{"compound": "Pca21-phase Hf0.5Zr0.5O2 doped with 6.25% La and 6.25% Y (cation-site basis) and containing 3.12% compensating O vacancies (O-site basis)", "system": "unstressed, one Hf14Zr14La2Y2O62 special quasi-random structure, single-domain, long axis labelled 1, positive 3 along the polarization relative to the fluorite parent phase", "method": "r2SCAN", "remark": "not checked against measurements", "piezoelectric charge coefficient (d33) [pm/V]": -1.1, "piezoelectric charge coefficient (d31) [pm/V]": -1.0, "piezoelectric charge coefficient (d32) [pm/V]": -2.0, "piezoelectric charge coefficient (d15) [pm/V]": 1.4, "piezoelectric charge coefficient (d24) [pm/V]": 9.2, "d33,f (clamped film, along c) [pm/V]": -2.12}
{"compound": "Ag-substituted polar orthorhombic Hf0.5Zr0.5O2 with Ag on 6.25% of cation sites and 4.69% of the O sites vacant to compensate it", "system": "unstressed, one Hf15Zr15Ag2O61 special quasi-random structure, single-domain, long axis labelled 1, positive 3 along the polarization relative to the fluorite parent phase", "method": "PBEsol", "remark": "not checked against measurements; functionals disagree widely", "piezoelectric charge coefficient (d33) [pm/V]": -0.9, "d33,f (clamped film, along c) [pm/V]": -1.50}